Calculated properties

We ran HSE on gallium substituting for zirconium (Ga_Zr) in baddeleyite (ZrO2) (charge +2, spin 3/2, about C1 symmetry, nucleus: O with 3 Zr at 2.06 to 2.14 Å, 4.72 Å from the atom with the most spin) (remark: a lower, rearranged state exists) and found that its isotropic ¹⁷O hyperfine constant A_iso is -3.00 MHz, its anisotropic ¹⁷O hyperfine coupling constant b (A∥ = a + 2b) is -3.62 MHz, its eQV_zz/h at the ¹⁷O nucleus is -0.56 MHz, its quadrupole asymmetry parameter is 0.73, its spin-up minus spin-down electron count in the atom's Voronoi cell is 0.063 electrons and its s-orbital spin population in the atom's PAW sphere is 0.002 electrons. When C on Al's site next to a vacancy of Al in α-Al2O3 [R-3c] (charge +1, spin 3/2, about C1 symmetry, nucleus: O with 3 Al at 1.87 to 1.94 Å, 9.38 Å from the atom with the most spin, mean of 2 alike) is calculated with r2SCAN on HSE06 geometries (remark: a state with opposed spins is lower; the ground state is unsure; in a test radical the isotropic part was over 25% off the all-electron value), the isotropic ¹⁷O hyperfine constant A_iso is -29.1 MHz and the anisotropic ¹⁷O hyperfine coupling constant b (A∥ = a + 2b) is -35.9 MHz. When W on Hf's site next to a vacancy of O in monoclinic HfO2 [P21/c] (charge +2, spin 1, on the O site with 3 Hf at a mean 2.08 Å, about C1 symmetry, nucleus: O with 1 W at 2.17 Å and 3 Hf at 2.17 to 2.23 Å, 2.17 Å from the atom with the most spin) is calculated with r2SCAN on HSE06 geometries (remark: in a test radical the isotropic part was over 25% off the all-electron value), the isotropic ¹⁷O hyperfine constant A_iso is -7.07 MHz and the anisotropic ¹⁷O hyperfine coupling constant b (A∥ = a + 2b) is -2.03 MHz. We ran r2SCAN on HSE06 geometries on Os on Ge's site in rutile GeO2 [P42/mnm] (charge 0, spin 1, about D2h symmetry, nucleus: O with 3 Ge at 1.86 to 1.93 Å, 3.47 Å from the atom with the most spin, mean of 4 alike) (remark: in a test radical the isotropic part was over 25% off the all-electron value) and found that its isotropic ¹⁷O hyperfine constant A_iso is -1.68 MHz and its anisotropic ¹⁷O hyperfine coupling constant b (A∥ = a + 2b) is -0.29 MHz. When the lithium-iron pair (Li_i–Fe_Ga) in beta-Ga2O3 [C2/m] (charge +1, spin 5/2, on the Ga site with 6 O at a mean 2.00 Å, about C1 symmetry, nucleus: O with 3 Ga at 1.86 to 2.11 Å and 1 Fe at 2.05 Å, 2.05 Å from the atom with the most spin) is calculated with r2SCAN on HSE06 geometries (remark: in a test radical the isotropic part was over 25% off the all-electron value), the isotropic ¹⁷O hyperfine constant A_iso is -11.6 MHz and the anisotropic ¹⁷O hyperfine coupling constant b (A∥ = a + 2b) is -3.03 MHz. When La on Hf's site next to interstitial H in HfZrO4 [Pc] (polar orthorhombic phase, Hf and Zr in alternate (001) planes, charge +1, spin 1/2, about C1 symmetry, nucleus: O with 1 O at 2.07 Å, 2 Hf at 2.20 to 2.25 Å and 2 Zr at 2.20 to 2.35 Å, 2.07 Å from the atom with the most spin) is calculated with DD-PBE0 on HSE06 geometries (remark: a lower, rearranged state exists), the isotropic ¹⁷O hyperfine constant A_iso is -67.1 MHz, the anisotropic ¹⁷O hyperfine coupling constant b (A∥ = a + 2b) is -66.2 MHz, the eQV_zz/h at the ¹⁷O nucleus is -6.38 MHz and the spin-up minus spin-down electron count in the atom's Voronoi cell is 0.404 electrons. When Ga on Mg's site next to Sc on Mg's site in MgO [Fm-3m] (charge +1, spin 1/2, about C2v symmetry, nucleus: O with 4 Mg at 2.02 to 2.14 Å and 1 Sc at 2.10 Å, 2.36 Å from the atom with the most spin, mean of 2 alike) is calculated with HSE (remark: this charge is never the stable one), the isotropic ¹⁷O hyperfine constant A_iso is -125 MHz, the anisotropic ¹⁷O hyperfine coupling constant b (A∥ = a + 2b) is -13.2 MHz, the eQV_zz/h at the ¹⁷O nucleus is 0.35 MHz, the quadrupole asymmetry parameter is 0.62, the spin-up minus spin-down electron count in the atom's Voronoi cell is 0.095 electrons and the s-orbital spin population in the atom's PAW sphere is 0.014 electrons. We ran r2SCAN on HSE06 geometries on Co on Hf's site in HfSiO4 [I41/amd] (charge +1, spin 3, about C1 symmetry, nucleus: O with 1 Si at 1.72 Å and 1 Hf at 2.41 Å, 2.34 Å from the atom with the most spin) (remark: a lower, rearranged state exists; the ground state is unsure; in a test radical the isotropic part was over 25% off the all-electron value) and found that its isotropic ¹⁷O hyperfine constant A_iso is -21.2 MHz and its anisotropic ¹⁷O hyperfine coupling constant b (A∥ = a + 2b) is -16.1 MHz.